First-principles data

Compound & Symmetry & System & Theory & Remark & Result \\
\hline
Zn2GeTe4 & I-42m & (101) surface, 5.3 Å film & DFT-HSE06 & - & theoretical direct gap Eg,dir 2.194 eV \\
Hf2Zr2C3O & R-3m & S dopant on an O site, 1 of 4 replaced & DFT-r2SCAN & doubtful & substitutional energy 3.1 eV \\
NbPdSi (niobium palladium silicide) & Pnma & (010) surface, 3.7-Å-thick slab & r2SCAN+D3(BJ)-ATM & - & D(E) averaged from about 0.2 eV below to about 0.2 eV above EF 0.708 states/eV per atom \\
Ba2MoO4 (barium molybdenum oxide) & I4/mmm & (001) surface, 13.5-Å-thick slab & DFT-PBEsol & - & surface formation energy 0.5 J/m2 \\
full-Heusler MnCo2Al & - & Mg dopant on a Mn site, 1 of 8 replaced & DFT-r2SCAN & - & lattice constant a 5.679 Å; ⟨dNN⟩ (dopant site, 8-fold coordination) 2.509 Å; ΔV_atom/V_atom 0.925 % \\
InAl2Sb3 (indium aluminum antimonide) & Cc & - & DFT-HSE06 & - & formation energy per atom -0.3 eV/atom \\
SrSbO2Cl & Cmcm & - & DFT (LDA) & - & volume 18 Å³ per atom \\
Ba2IrO6 (barium iridium oxide) & Fm-3m & (111) surface, 14.0-Å-thick slab & DFT-HSE06 & - & work function Φ 4.8 eV \\